First-principles data

compound & space group & theory & shear modulus [GPa] & Young's modulus [GPa] \\
\hline
CrB-type vanadium monoboride & No. 63 & r2SCAN meta-GGA & 247 & 577 \\
GeHfNi & No. 216 & r²SCAN+rVV10 & 95 & 238 \\